Computed values

Formula & Case & Functional & Remark & Result \\
\hline
BeS (110)/Cu2O (110) & - & r2SCAN+rVV10 & - & ideal work of separation 0.90 J m⁻²; shortest nearest-neighbour distance across the interface 1.58 Å; interface dipole barrier 0.13 eV \\
Mg2La contact to β-Ga2O3 (001) & - & r²SCAN & - & areal energy density of the interface -3.96 J m⁻² \\
Nb3Te4 (10-10)/Ta (110) & - & r2SCAN+rVV10 & - & ideal work of separation 2.28 J m⁻²; shortest nearest-neighbour distance across the interface 2.63 Å; V_CPD 0.12 eV \\
rhombohedral LaAlO3 (10-14)/SrTa2O6 (100) & - & r2SCAN+rVV10 & - & ideal work of separation 2.99 J m⁻²; shortest nearest-neighbour distance across the interface 1.96 Å; interface dipole barrier 0.12 eV \\
TiSe2 (0001)/PbSb2O6 (11-20) & - & r2SCAN+rVV10 & - & shortest nearest-neighbour distance across the interface 2.97 Å; interface dipole barrier -0.17 eV \\
Tb0.8B0.2O1.5 in contact with 4H-SiC & - & r2SCAN with hybrid band edges & a learned potential made the glass; 4f levels left out & hole barrier height 2.323 eV \\
baddeleyite-structured HfO2 (111)–Sn (100) interface & - & r2SCAN+rVV10 & - & interlayer distance at the interface 2.28 Å \\
molybdenum in tungsten at 800 K & - & r²SCAN & - & free energy change per solute atom on segregation from the bulk to grain boundaries -0.165 eV; GB segregation energy at the energetically preferred site -0.238 eV; change in crystal volume due to one solute atom -0.259 Å3 \\
MgRh contact to AlN (000-1) & - & r²SCAN & - & areal energy density of the interface 2.06 J m⁻² \\
GaN/In0.0625Al0.5625Ga0.375N, pseudomorphic on GaN(10−10) & - & HSE06 with spin–orbit coupling & this method failed a lab check: barrier for holes & valence band lineup (GaN measured from In0.0625Al0.5625Ga0.375N) 0.219 eV \\
SrSnO3/Ba0.5Ca0.5Sn0.25Ti0.75O3, pseudomorphic on KTaO3(001) & - & a dielectric-dependent hybrid with spin–orbit coupling & this method failed a lab check: barrier for electrons & conduction band lineup (Ba0.5Ca0.5Sn0.25Ti0.75O3 measured from SrSnO3) -0.296 eV \\
ML ZrS2 in contact with Tl (0001) & - & r2SCAN+rVV10 & - & ideal work of separation (unrelaxed) 0.631 J m⁻²; equilibrium interlayer distance d_eq 2.846 Å; contact work function 3.657 eV; shift of the vacuum level caused by the 2D overlayer 1.573 eV \\
Ti2AlN (0001)/InAs (111)A & - & r2SCAN+rVV10 with HSE06 band edges & this method failed a lab check: a barrier's change between two metals on one substrate & n-type Schottky barrier -0.02 eV; p-type Schottky barrier 0.31 eV \\
hexagonal MoS2 (0001)/CaF2 (111) heterointerface & - & r2SCAN+rVV10 with HSE06 band edges & - & valence band lineup (MoS2 measured from CaF2) 3.85 eV; conduction band lineup (MoS2 measured from CaF2) -4.20 eV \\
ML GaSe in contact with Sn (100) & - & r2SCAN+rVV10 & - & ideal work of separation (unrelaxed) 0.310 J m⁻²; equilibrium interlayer distance d_eq 3.488 Å; contact work function 4.209 eV; shift of the vacuum level caused by the 2D overlayer 0.011 eV \\
P63/mmc Hf2S(0001) on C2/c ZnSiO3(010) & - & r2SCAN+rVV10 & this method failed a lab check: work of separation & ideal work of separation 2.94 J m⁻² \\
crystalline AuPt in contact with ZrO2, with 2 interfacial O atoms per nm² & - & r²SCAN & a learned potential made the glass; this method failed its lab check & EWF 5.629 eV \\
GdSi on Si(110), with segregated P & - & r²SCAN & - & areal energy density of the interface 0.62 J m⁻² \\
RuAl(110) on NbB(010) (CrB structure) & - & r2SCAN+rVV10 & - & ideal work of separation 4.55 J m⁻²; work of adhesion (limited to the metal's work of cohesion) 4.55 J m⁻²; contact angle 47 degrees; interlayer distance at the interface 2.24 Å \\
GaSe (0001) (P6_3/mmc)/In2Se3 (10-10) & - & r2SCAN+rVV10 & - & ideal work of separation 0.19 J m⁻²; shortest nearest-neighbour distance across the interface 3.55 Å; interface dipole barrier -0.17 eV \\
NiSi contact to Si (110), with segregated Pd & - & r2SCAN with HSE06 band edges & this method failed its lab check & n-type Schottky barrier 0.55 eV; p-type Schottky barrier 0.57 eV \\
Sc2Si2O7 (110)–Tl (0001) interface & - & r2SCAN+rVV10 with HSE06 band edges & - & n-type Schottky barrier 1.54 eV \\
RhF3 (10-14)/cubic CdS (110) heterointerface & - & r2SCAN+rVV10 with HSE06 band edges & - & valence band lineup (RhF3 measured from CdS) -0.93 eV; conduction band lineup (RhF3 measured from CdS) 0.16 eV \\
Ge in place of Al, Ga or In at the interface of In0.5Al0.5P on In0.5Ga0.5P(001) & 1.55×10¹⁴ per cm² & r²SCAN & - & interfacial segregation energy relative to bulk In0.5Ga0.5P 0.01 eV; interfacial segregation energy relative to bulk In0.5Al0.5P -0.01 eV; partitioning energy (bulk In0.5Al0.5P minus bulk In0.5Ga0.5P) 0.02 eV \\
baddeleyite-structured HfO2 (001)–Cu (001) interface & - & r2SCAN+rVV10 with HSE06 band edges & - & n-type Schottky barrier 1.62 eV \\
P-3m1 Ta2C(0001) on P21/c La2Si2O7(011) & - & r2SCAN+rVV10 & this method failed a lab check: work of separation & ideal work of separation 1.03 J m⁻² \\
Ti-ended PbTiO3 (100)–Fe (110) interface & - & r2SCAN+rVV10 & this method failed a lab check: a work of adhesion's change between two substrates & ideal work of separation 1.92 J m⁻²; work of adhesion (limited to the metal's work of cohesion) 1.92 J m⁻²; contact angle 109 degrees \\
Cu2Sb contact to 6H-SiC (0001) & - & r2SCAN with HSE06 band edges & this method failed its lab check & n-type Schottky barrier 1.10 eV; p-type Schottky barrier 1.81 eV \\
Ti3InN (110)/CuGaSe2 (101) & - & r2SCAN+rVV10 with HSE06 band edges & this method failed a lab check: a barrier's change between two metals on one substrate & n-type Schottky barrier 0.29 eV; p-type Schottky barrier 1.07 eV \\
Fm-3m ZrN(100) on Cc Cu2SiSe3(010) & - & r2SCAN+rVV10 with HSE06 band edges & this method failed a lab check: a barrier's change between two metals on one substrate & n-type Schottky barrier 0.80 eV; p-type Schottky barrier 0.61 eV \\
Mo3Hf in contact with ZrO2 & - & r2SCAN with HSE06 band edges & a learned potential made the glass; doubtful & p-type Schottky barrier 3.987 eV \\
Ba0.8Ga0.2O0.8N0.2 in contact with 3C-SiC & - & dielectric-dependent PBE0 & a learned potential made the glass; this method failed its lab check & calculated insulator band gap 2.527 eV \\